Within ωB97M-V/C-PCM//B3LYP-D4, the aqueous-phase Si–O bond-breaking reaction between HF and Si(OH)3-OH (microsolvated by 4 extra waters, 1 mol/L etchant, associative route) (remark: this method missed its lab check; the change with temperature is unreliable) is found to have a log₁₀(k_TST/s⁻¹) per bond (80 °C, [etchant] = 1 M) of 1.1.

HCl-mediated Sn–O bond scission in the SnO2 model cluster Sn(OH)F2-OSn(OH)3 in water (3 more waters included explicitly, 1 mol dm⁻³ etchant with its components already associated, metal first takes up the new ligand) was studied in LC-ωPBE-D3(BJ)/SMD//B3LYP-D4 (remark: this method missed its lab check; the change with temperature is unreliable; the metal has fewer neighbors than in many solids, so may react far more easily than its film; the metal may hold too few waters; ωB97M-V's barriers on metals are below measured ones; forms with a further bridge, which can be much lower, were left out), where its per-bond log10 TST rate (rate in s⁻¹) for 1 M preassociated etchant at T = 80 °C equals 3.9.

the oxidative attack of aqueous HO2⁻ on the Si–Ge bond of the Si(GeH3)(OH)2–GeH3 cluster model of SiGe (multistep oxidation in 1 M etchant with 2 extra explicit solvent waters) was studied in PBE0-D3(BJ)/SMD//B3LYP-D4 (remark: this method missed its lab check; the change with temperature is unreliable; rough, as its top isn't a saddle; ωB97M-V's barriers for Ge and SiGe are far above those from measured etch rates), where its log₁₀(k_TST/s⁻¹) per bond (80 °C, [etchant] = 1 M) equals 7.5.

Within LC-ωPBE-D3(BJ)/SMD//B3LYP-D4, Si-Si bond scission by HF(aq) in Si(OH)3-Si(GeH3)3 (a molecular model of SiGe) (microsolvated by 3 extra waters, 1 mol/L etchant, associative route) (remark: this method missed its lab check; the change with temperature is unreliable) is found to have a log₁₀(k_TST/s⁻¹) per bond (80 °C, [etchant] = 1 M) of -0.6.

the aqueous cleavage of the Si-N bond of Si(SiH3)2(NH2)-NHSiH3 (a cluster model of silicon-rich nitride) by F⁻ (microsolvated by 3 extra waters, 1 mol/L etchant, associative route) was studied in ωB97M-V/C-PCM//B3LYP-D4 (remark: this method missed its lab check; the change with temperature is unreliable; rough, as its top isn't a saddle; ωB97M-V's Si-N barriers are far below those from measured etch rates), where its log₁₀(k_TST/s⁻¹) per bond (80 °C, [etchant] = 1 M) equals -0.8.

Within PBE0-D3(BJ)/SMD//B3LYP-D4, NH3-facilitated water attack on cluster-modeled InP (In(OH)2(H2O)-PH2) with In-P bond rupture in an aqueous medium (3 more waters included explicitly, 1 mol dm⁻³ etchant, proceeds by hydrolysis) (remark: this method missed its lab check; the metal has fewer neighbors than in many solids, so may react far more easily than its film; the metal may hold too few waters; ωB97M-V's barriers on metals are below measured ones) is found to have a log₁₀(k_TST/s⁻¹) per bond (25 °C, [etchant] = 1 M) of -4.0.

N(CH3)4⁺-assisted Si–N cleavage by aqueous OH⁻ in the Si(CH2SiH3)(OH)2-NHSiH3 model of SiCN (3 additional explicit water molecules, 1 M preassociated etchant, associative pathway) was studied in LC-ωPBE-D3(BJ)/SMD//B3LYP-D4 (remark: this method missed its lab check; the change with temperature is unreliable; ωB97M-V's Si-N barriers are far below those from measured etch rates), where its per-bond log10 TST rate (rate in s⁻¹) for 1 M preassociated etchant at T = 80 °C equals 2.7.

the aqueous cleavage of the Si-Si bond of SiH(SiH3)(OH)-SiH3 (a cluster model of silicon) by water (helped by NH3) (3 further explicit waters, etchant at 1 mol/L, associative path) was studied in PBE0-D3(BJ)/SMD//B3LYP-D4 (remark: this method missed its lab check; the change with temperature is unreliable), where its log₁₀(k_TST/s⁻¹) per bond (80 °C, [etchant] = 1 M) equals 3.4.

Zr(OSiH3)2(OH)-OSiH3 (cluster model of zirconium silicate) undergoing acid hydrolysis of its Zr-O bond by H3O⁺ in water (3 more waters included explicitly, 1 mol dm⁻³ etchant, proceeds by hydrolysis) was studied in r2SCAN-D4/SMD//B3LYP-D4 (remark: this method missed its lab check; the change with temperature is unreliable; the metal has fewer neighbors than in many solids, so may react far more easily than its film; the metal may hold too few waters; ωB97M-V's barriers on metals are below measured ones; forms with a further bridge, which can be much lower, were left out), where its log₁₀(k_TST/s⁻¹) per bond (80 °C, [etchant] = 1 M) equals 5.5 and its log₁₀(k_TST/s⁻¹) per bond (160 °C, [etchant] = 1 M) equals 7.1.

the aqueous-phase Si–O bond-breaking reaction between H3PO4 and Si(OH)3-OH (1 M etchant, no further explicit water, associative path) was studied in r2SCAN-D4/SMD//B3LYP-D4 (remark: this method missed its lab check; the change with temperature is unreliable), where its log₁₀(k_TST/s⁻¹) per bond (80 °C, [etchant] = 1 M) equals 3.7 and its log₁₀(k_TST/s⁻¹) per bond (160 °C, [etchant] = 1 M) equals 3.7.

aqueous cleavage of the Si-P bond in SiF3-PH2 (cluster model of phosphorus-doped silicon) by HF2⁻ (microsolvated by 3 extra waters, 1 mol/L etchant, associative route) was studied in PBE0-D3(BJ)/SMD//B3LYP-D4 (remark: this method missed its lab check; the change with temperature is unreliable; rough, as its top isn't a saddle), where its log₁₀(k_TST/s⁻¹) per bond (80 °C, [etchant] = 1 M) equals 6.5.

Within r2SCAN-D4/SMD//B3LYP-D4, the combined attack of HF and H3O⁺ on a Si(GeH3)3-OH cluster representing SiGe with Si–O bond rupture in aqueous medium (3 additional explicit water molecules, 1 M preassociated etchant, associative pathway) (remark: this method missed its lab check; the change with temperature is unreliable; rough, as its top isn't a saddle) is found to have a per-bond log10 TST rate (rate in s⁻¹) for 1 M preassociated etchant at T = 80 °C of 3.5.

Within r2SCAN-D4/SMD//B3LYP-D4, the aqueous cleavage of the Ga-O bond of Ga(OH)2(H2O)-OIn(OH)2(H2O) (a cluster model of an oxide of In, Ga, Zn or Sn, such as IGZO or ITO) by HF2⁻ (3 extra explicit H2O, [etchant] = 1 M, incoming ligand coordinates to the metal first) (remark: this method missed its lab check; the change with temperature is unreliable; rough, as its top isn't a saddle; the metal has fewer neighbors than in many solids, so may react far more easily than its film; the metal may hold too few waters; ωB97M-V's barriers on metals are below measured ones; forms with a further bridge, which can be much lower, were left out) is found to have a log₁₀(k_TST/s⁻¹) per bond (80 °C, [etchant] = 1 M) of 7.1.

Within r2SCAN-D4/SMD//B3LYP-D4, Ge–Si bond scission in GeH2(OH)-SiH3, a molecular model of SiGe, via acidic hydrolysis with H3O⁺ in water (microsolvated by 3 additional H2O, c(etchant) = 1 mol/L, direct path without an adduct) (remark: this method missed its lab check; the change with temperature is unreliable; probably too high, as the hydronium must stay beside the bond; ωB97M-V's barriers for Ge and SiGe are far above those from measured etch rates) is found to have a log₁₀(k_TST/s⁻¹) per bond (80 °C, [etchant] = 1 M) of -15.5 and a log₁₀(k_TST/s⁻¹) per bond (160 °C, [etchant] = 1 M) of -12.1.

Within r2SCAN-D4/SMD//B3LYP-D4, the aqueous cleavage of the Si-Si bond of Si(SiH3)F2-SiH3 (a cluster model of silicon) by F⁻ (6 further explicit waters, etchant at 1 mol/L, associative path) (remark: this method missed its lab check; the change with temperature is unreliable) is found to have a log₁₀(k_TST/s⁻¹) per bond (80 °C, [etchant] = 1 M) of 3.8.

the aqueous cleavage of the Ge-O bond of Ge(OH)3-OSiH3 (a cluster model of SiGe's oxide) by H3PO4 (2 further explicit waters, etchant at 1 mol/L, associative path) was studied in ωB97M-V/C-PCM//B3LYP-D4 (remark: this method missed its lab check; the change with temperature is unreliable), where its log₁₀(k_TST/s⁻¹) per bond (80 °C, [etchant] = 1 M) equals 5.7 and its log₁₀(k_TST/s⁻¹) per bond (160 °C, [etchant] = 1 M) equals 5.2.

the aqueous cleavage of the B-O bond of B(OH)F-OSi(OH)3 (a cluster model of borosilicate glass) by HF with H3PO4 (3 additional explicit water molecules, 1 M preassociated etchant, associative pathway) was studied in ωB97M-V/C-PCM//B3LYP-D4 (remark: this method missed its lab check; the change with temperature is unreliable; rough, as its top isn't a saddle), where its per-bond log10 TST rate (rate in s⁻¹) for 1 M preassociated etchant at T = 80 °C equals 6.1 and its per-bond log10 TST rate (rate in s⁻¹) for 1 M preassociated etchant at T = 160 °C equals 5.3.

HO2⁻ cleavage of the Si–N bond in SiH(OH)2–NHSiH3 (Si3N4 cluster model) in aqueous solution, without O–O bond scission (microsolvated by 3 extra waters, 1 mol/L etchant, associative route) was studied in PBE0-D3(BJ)/SMD//B3LYP-D4 (remark: this method missed its lab check; the change with temperature is unreliable; ωB97M-V's Si-N barriers are far below those from measured etch rates), where its log₁₀(k_TST/s⁻¹) per bond (80 °C, [etchant] = 1 M) equals 6.9.

Within DLPNO-CCSD(T)/CBS//B3LYP-D4 plus ωB97M-V/SMD solvation, the aqueous oxidation of the Si-H bond of SiH(SiH3)2-H (a cluster model of silicon) by HO2⁻ (2 further explicit waters, etchant at 1 mol/L, multistep oxidation) (remark: this method missed its lab check; the change with temperature is unreliable) is found to have a log₁₀(k_TST/s⁻¹) per bond (80 °C, [etchant] = 1 M) of 0.5.

Within r2SCAN-D4/SMD//B3LYP-D4, the Ge–O bond-breaking reaction between OH⁻ and GeF3-OSi(OH)3 (germanium silicate in the cluster approximation) under aqueous conditions (microsolvated by 3 extra waters, 1 mol/L etchant, associative route) (remark: this method missed its lab check; the change with temperature is unreliable) is found to have a log₁₀(k_TST/s⁻¹) per bond (80 °C, [etchant] = 1 M) of 8.1.

Within LC-ωPBE-D3(BJ)/SMD//B3LYP-D4, Ge-H scission by HF (aq., Ge(GeH3)(SiH3)2-H cluster for SiGe) (microsolvated by 3 additional H2O, c(etchant) = 1 mol/L, direct path without an adduct) (remark: this method missed its lab check; the change with temperature is unreliable; ωB97M-V's barriers for Ge and SiGe are far above those from measured etch rates) is found to have a log₁₀(k_TST/s⁻¹) per bond (80 °C, [etchant] = 1 M) of -10.9.

the aqueous etch step in which acetic acid breaks the In-O bond of the In2O3 model cluster In(OH)2(H2O)-OIn(OH)2(H2O) (3 extra explicit H2O, [etchant] = 1 M, incoming ligand coordinates to the metal first) was studied in r2SCAN-D4/SMD//B3LYP-D4 (remark: this method missed its lab check; the change with temperature is unreliable; the metal has fewer neighbors than in many solids, so may react far more easily than its film; the metal may hold too few waters; ωB97M-V's barriers on metals are below measured ones; forms with a further bridge, which can be much lower, were left out), where its log₁₀(k_TST/s⁻¹) per bond (80 °C, [etchant] = 1 M) equals 6.7.

the oxidation of the Si-Si bond in the SiGe cluster model SiF3-Si(SiH3)2GeH3 by aqueous H2O2 (multistep oxidation in 1 M etchant with 3 extra explicit solvent waters) was studied in LC-ωPBE-D3(BJ)/SMD//B3LYP-D4 (remark: this method missed its lab check; the change with temperature is unreliable), where its log₁₀(k_TST/s⁻¹) per bond (80 °C, [etchant] = 1 M) equals 0.0.

Within ωB97M-V/C-PCM//B3LYP-D4, the aqueous cleavage of the Si-N bond of Si(CH3)(NH2)2-NHSiH3 (a cluster model of SiCN) by two HF (3 further explicit waters, etchant at 1 mol/L, its parts already together, associative path) (remark: this method missed its lab check; the change with temperature is unreliable; probably overstates the barrier, as another protonated group would leave first; ωB97M-V's Si-N barriers are far below those from measured etch rates) is found to have a per-bond log10 TST rate (rate in s⁻¹) for 1 M preassociated etchant at T = 80 °C of 6.8.